Calculated properties

1. amorphous Ga2O3, Ga atom (bonded to 4 O; 3.09 Å from the defect) at interstitial H (charge +1; as a hydroxyl; nearest metals Ga at 2.5 Å, Ga at 2.5 Å, Ga at 2.6 Å, Ga at 2.8 Å and Ga at 2.8 Å): r2SCAN (remark: not checked against measurements; a learned potential made the glass; without the cell's charged background, about 0.2 eV higher per unit of positive charge; with the core hole its sign may differ) initial-state contribution to the Ga 1s binding energy shift from the average over Ga atoms in the defect-free film 0.19 eV, initial-state contribution to the Ga 1s binding energy shift, referenced to the same atom with no defect present 0.07 eV
2. (110) superlattice composed of the perovskites SrTiO3 and SrHfO3, cation planes alternating 1 then 3, stress-free, P21, a ≤ b in pseudocubic axes, single domain at 0 K, constant-strain (clamped): PBEsol (remark: not checked against measurements; the cell is polar, so this may be a frozen ferroelectric's response; omits the quantum motion that keeps real SrTiO3 non-polar) smallest principal value of the zero-frequency dielectric tensor 28.8, second-largest principal static dielectric constant 35.9, largest principal zero-frequency dielectric constant 40.7
3. amorphous In-Ga oxide (In:Ga = 1:2), O atom (neighbours Ga at 1.88 Å (which has 5 O), In at 2.16 Å (5 O), In at 2.20 Å (5 O), Ga at 2.20 Å (5 O); 1.39 Å from the defect) at an O vacancy (charge 0; the missing O was bonded to 2 In and 2 Ga; nearest metals In at 1.8 Å, Ga at 2.1 Å, Ga at 2.1 Å, In at 2.6 Å and Ga at 3.3 Å): HSE06 on r2SCAN geometries (remark: such values missed their lab check; a learned potential made the glass; the sign means little, as η is near 1) ¹⁷O quadrupolar coupling constant C_Q -1.84 MHz, EFG tensor asymmetry 0.95
4. α-quartz GeO2 (space group P3121, trigonal), Vac_{O}–Vac_{O} pair, charge +2, atom: Ge with 2 O at 1.80 to 1.83 Å, 1.3 Å from the defect: r2SCAN ΔSCF (remark: such values missed their lab check) final-state term of the Ge 2p CLS (referenced to the defect-free bulk) 0.12 eV
5. protonolysis reaction Ru(CH3O)F4(g) + CH3OH(g) → Ru(CH3O)2F3(g) + HF(g): ωB97X-D3(BJ) (remark: a ground state's spin is unsure) ΔS_rxn at 298 K and 1 bar -36.3 J/(mol K), reaction zero-point energy change ΔE_ZPE -3.8 kJ/mol
6. pristine (0001) surface of hexagonal La2O3, ordered monolayer of the sulfonic acid C12H26O3S (R-SO3H → RSO3* + H*, R = dodecyl, H* on a surface anion), areal density 4.99 nm⁻², 2-molecule supercell: rev-vdW-DF2 (remark: not checked against measurements; includes a rearrangement of the surface) average reaction energy per adsorbate (uncoated surface and gas as reference, negative = favourable) -2.63 eV, reaction energy per unit area relative to the uncoated surface and gas-phase molecules (negative = favorable) -13.1 eV/nm²
7. zinc-blende InP (space group F-43m), Au on In's site, in its lowest form at each charge: DD-r2SCAN lowest eigenvalue of the elastic dipole tensor in charge state -1, with the Fermi level at the VBM (positive for lattice expansion) -7.0 eV, middle principal elastic dipole moment at charge -1, Fermi level at VBM (sign convention: positive expands the crystal) -2.0 eV, highest elastic dipole principal value for the defect with charge -1, Fermi level at the top of the valence band (expansion positive) -2.0 eV
8. AlN, Cr_{i} defect, 300 K, defect conc. 1E20/cm3, q = +3, 3 unpaired e⁻, relaxation-time approx., excl. free-carrier scattering: HSE06 (partly with r2SCAN force constants) + T-matrix and Boltzmann transport (remark: the same calculation in r2SCAN missed its lab check on dopants that give free carriers; the defect's scattering is probably a little low; leaves out scattering by the defect's spin or reorientation) vibrational frequency below which modes carry 50% of the phonon heat flux 2.9 THz, cutoff phonon mean free path for 50% accumulation of κ_lat 710 nm
9. defect complex of an oxygen vacancy and an added fluorine atom near the a-ZrO2/a-Al2O3 heterointerface, 5.2 angstroms inside the Al2O3 (amorphous) from interface 1: HISS (remark: one site in one model; shallow levels aren't counted; a nearby site is lower; a lower state of another sort isn't counted) preferred charge state for a Fermi level at the valence band top of amorphous ZrO2 3 e, thermodynamically stable charge state for EF at the a-ZrO2 CBM 1 e
10. gas-phase ligand exchange Cu(hfac)(cod) + BH3 → CuH(cod) + BH2OC(CF3)(CHC(CF3)(O)), cod: 1,5-cyclooctadiene, hfac: hexafluoroacetylacetonate: transition-state theory with Eckart tunneling on r2SCAN-D4//ωB97X-D3(BJ) (remark: not checked against measurements) log10 k at 100 °C (high-pressure limit, k in cm³ molecule⁻¹ s⁻¹) -25.7, log10 k at 200 °C (high-pressure limit, k in cm³ molecule⁻¹ s⁻¹) -23.1, log10 k at 300 °C (high-pressure limit, k in cm³ molecule⁻¹ s⁻¹) -21.4, log10 k at 400 °C (high-pressure limit, k in cm³ molecule⁻¹ s⁻¹) -20.2
11. one H substituting for O in amorphous In-W-Zn oxide (In:W:Zn = 3:1:2), average over sites: HISS + transition-state theory with r2SCAN prefactors (remark: a learned potential made the glass; not checked against measurements) log10 of the jump rate in Hz at 100 °C, lowest-barrier H hop between metal neighbours, charge state +1 -5.3, log10 of the jump rate in Hz at 250 °C, lowest-barrier H hop between metal neighbours, charge state +1 -0.2, log10 of the jump rate in Hz at 400 °C, lowest-barrier H hop between metal neighbours, charge state +1 2.6
12. shorted metal-ferroelectric-metal structure of Pca2_1 Hf0.5Zr0.5O2(111) with Ru(0001) as top and bottom electrodes, 6 cation planes thick, ordered alloy, hcp Ru strained to fit the film, abrupt single-domain model, polarization counted from cubic fluorite, with V in place of all the outermost cations and 1/2 O added for each outermost cation at its top interface, polarized away from the top interface: r2SCAN+rVV10 (remark: not checked against measurements; sensitive to spin) Ez in the film (+z along the out-of-plane polarization) 0.2 MV/cm
13. AlMo3 (space group Pm-3n, cubic), Ag_{Mo} defect: r2SCAN (remark: not checked against measurements) heat of solution of silver (references: bulk Ag and bulk Mo) 2.54 eV
14. IrCl(CO)3 adsorbed on Zn-precovered Ir(111) with 15.5 Zn atoms per nm², cell cross-section 1.03 nm^2: r2SCAN+rVV10//rev-vdW-DF2 (remark: the same calculation in rev-vdW-DF2 missed its lab check on clean surfaces; it may split as it lands) chemisorption or physisorption energy (negative if bound) -1.82 eV
15. a-InGaZnO4 (low density, 5.53 g/cc), In atom (with a share of the trapped electrons; neighbours O at 2.09, 2.10 and 2.18 Å; nearest metal In at 2.81 Å; 2.47 Å from the defect) at an O vacancy holding one H (charge -1; as H on metal; the missing O was bonded to 3 In and 1 Zn; nearest metals Zn at 2.1 Å, In at 2.3 Å, In at 2.5 Å, In at 2.5 Å and In at 2.8 Å): HSE06 ΔSCF on r2SCAN geometries (remark: not checked against measurements; a learned potential made the glass; it may ionize in a larger cell; metals trap two of the electrons, and in HSE06 such forms are almost never as stable as charge +1; without the cell's charged background, about 0.2 eV higher per unit of positive charge) In 3d core-level shift (CLS) from the mean In binding energy in the pristine film -0.60 eV
16. CdF2 bulk (space group Fm-3m), etch reaction CdF2(s) + HCOOH(g) → CdF(HCOO)(g) + HF(g): ωB97M-V//r2SCAN+rVV10 (remark: only r2SCAN+rVV10 has a lab check's verdict) overall reaction energy per atom removed 2.85 eV